Computed values

* HfTiCr2Ge2 (P-62m), double counting: fixed, bands: pbesol, kelvin: 600: PBEsol+DMFT at 600 K with a fixed double counting, paramagnetic DMFT spectral gap in the paramagnetic state 0.0 eV, DMFT mass enhancement 3.10, linear specific-heat coefficient γ (DMFT, per f.u.) 92.5 mJ/(mol K²), long-time μ_loc (DMFT) 1.84 Bohr magnetons, instantaneous local moment from dynamical mean-field theory 2.69 Bohr magnetons